At the hybrid DFT (HSE06) level, Ir2Sb2TeS (P21) shows an atomic volume of 20.2 Å^3/atom. According to DFT (r2SCAN), a neutral In monovacancy in tetragonal ordered Mg3In0.5Al0.5 (P4/mmm, tetragonal) (32-atom cell, μi = μi(pure element)) (remark: doubtful) has a formation energy E_f of 1.33 eV. At the DFT (PBEsol) level, ScIn3AlN5 (Imm2) shows an atomic volume of 14.1 Å^3/atom. At the DFT (r2SCAN) level, Bi substituting for Hf in HfGeO4 (C2/c) (1 in 4) shows a calculated largest gap near EF of 3.388 eV and a calculated energy of the lowest unoccupied state relative to the highest occupied state of 0.000 eV. According to hybrid DFT (HSE06), monoclinic Ca3Pd2Sn3 (C2/m, monoclinic) has a density of states within about 0.2 eV of the Fermi energy of 0.347 states/eV per atom. At the DFT (LDA) level, a P substitutional on N in trigonal LaVN2 (P3_1, trigonal) (site fraction 1/18) shows a density of states within about 0.4 eV of the Fermi energy of 0.598 states/eV per atom. At the rVV10 level, a sheet of monoclinic VPt3S2Se6 (Pm, monoclinic) (1 layer thick) shows a largest atomic spin magnetic moment of 1.096 Bohr magnetons. At the DFT (PBEsol) level, tetragonal WRh3Al2 (P4/mmm, tetragonal) shows a bulk modulus K of 247 GPa. According to DFT (LDA), Ti2GaC MAX phase (P6_3/mmc, hexagonal) has a density of states within about 0.2 eV of the Fermi energy of 0.350 states/eV per atom. At the DFT (r2SCAN) level, monoclinic Cu2TlInTe4 (C2, monoclinic) (remark: doubtful: it includes the strain energy of another functional's geometry) shows a formation energy referenced to the I-42d phases of CuInTe2 and CuTlTe2 of 0.818 meV atom⁻¹. According to hybrid DFT (HSE06), the (001) surface of rock-salt CrN (Fm-3m) (6.1 Å film) (remark: not the ground state) has a calculated electronic band gap of 0.00 eV. According to DFT (r2SCAN), the (10-10) rhombohedral MgHfN2 surface (R-3m, rhombohedral) (thickness t = 3.7 Å) has an ionization energy of 3.86 eV. According to hybrid DFT (HSE06), the (100) orthorhombic Ba2MgAs2 surface (Cmc2_1, orthorhombic) (thickness t = 9.1 Å) has a calculated minimum direct band gap of 1.028 eV. At the DFT (PBEsol) level, tetragonal Rb2PdH4 (I4/mmm, tetragonal) shows a calculated electronic band gap of 2.54 eV. According to DFT (LDA), a sheet of monoclinic V2MoS6 (C2/m, monoclinic) (2 ML) (remark: doubtful) has a density of states within about 0.2 eV of the Fermi energy of 0.404 states/eV per atom. At the hybrid DFT (HSE06) level, a (100) film of FePd2Cu (approximately 8 Å in thickness, {110}-oriented with respect to the parent tetragonal axes) shows a work function Φ of 4.55 eV. At the PET-OMat-S (machine-learned potential) level, a neutral Rh-on-Fe antisite in BaFeRhP2 (I-4m2) (25-atom cell, from the pure elements) shows a formation energy E_f of -0.64 eV. At the DFT (r2SCAN) level, a neutral Sc vacancy (site 2 of 3) in Sc6InAlN8 (P-42m) (32-atom cell) (remark: doubtful: two programs disagree under PBEsol) shows a net spin magnetic moment per cell of 0.999 Bohr magnetons. According to PBEsol+D3, tetragonal KAuSeS (I4/m, tetragonal) (remark: doubtful: it includes the strain energy of another functional's geometry) has a formation energy referenced to the P4/mbm phases of KAuSe2 and KAuS2 of 3.122 meV atom⁻¹. According to PET-OMAD-S (machine-learned potential), the (110) monoclinic HfAu5 surface (C2/m, monoclinic) (thickness t = 14.4 Å) has an E_surf of 1.48 J/m². At the OFR2 level, a neutral native Cl interstitial in monoclinic AlSCl (P2_1/m, monoclinic) (48-atom cell, μi = μi(pure element)) (remark: doubtful: it includes the strain energy of another functional's geometry) shows a formation energy E_f of 1.26 eV. At the DFT (PBEsol) level, the (100) surface of Ir3Cu4Al3 (P2/m) (11.3 Å film) shows a work function Φ of 4.66 eV. At the MACE-MPA-0 (machine-learned potential) level, an Au substitutional on Ag in rhombohedral Ca4Ag2ZnGa (R-3m, rhombohedral) (site fraction 1/8) shows a substitution energy of -0.93 eV. According to BEEF-vdW, Fe substituting for Mg in LiNbO3-type MgTiO3 (R3c) (1 in 8) has a net spin magnetic moment per cell of 4 Bohr magnetons and a largest atomic spin magnetic moment of 3.605 Bohr magnetons. At the DFT (r2SCAN) level, the (110) tetragonal PdAuSn surface (I4mm, tetragonal) (thickness t = 7.5 Å) (remark: doubtful) shows a work function Φ of 4.53 eV. At the r2SCAN+D4 level, monoclinic Ga5AlN2As4 (Cm, monoclinic) shows a density of states within about 0.4 eV of the Fermi energy of 0.022 states/eV per atom. As measured, AlP (F-43m) has a band gap of 2.45 eV (300 K, indirect). At the hybrid DFT (HSE06) level, zinc-blende AlP shows a calculated largest gap near EF of 2.359 eV and a calculated energy of the lowest unoccupied state relative to the highest occupied state of 2.359 eV. At the DFT (r2SCAN) level, hexagonal NbAuAl (P-6m2, hexagonal) shows a calculated electronic band gap of 0.00 eV. At the DFT (LDA) level, the (110) surface of Ti3Cu2 (I4/mmm) (8.7 Å film) shows a calculated electronic band gap of 0.00 eV. At the DFT (PBEsol) level, rhombohedral Hg4SrZn3O8 (R-3m, rhombohedral) shows a ΔHf of -1.03 eV per atom. At the DFT (r2SCAN) level, tetragonal Sr2CoAuN (P4/mmm, tetragonal) shows a density of states within about 0.4 eV of the Fermi energy of 0.424 states/eV per atom. At the DFT (PBEsol) level, Sr2ZnPAs (Cmc21) shows an aggregate shear-wave velocity VS of 2.591 km s⁻¹ and a Debye temperature ΘD from the average sound velocity of 291.4 K.